We ran r²SCAN on CuP2 (P21/c) and found that its crystal density is 4.35 g/cc, its E_hull (compound itself excluded from the hull) is -23 meV atom⁻¹ and its atomisation energy per atom is 3.72 eV/atom. Measurements on it find a density of 4.2 g/cm³.